{"compound": "La2Sc2HfZrPt4", "space_group": "C222", "method": "optB88-vdW", "enthalpy of formation [eV per atom]": -1.06}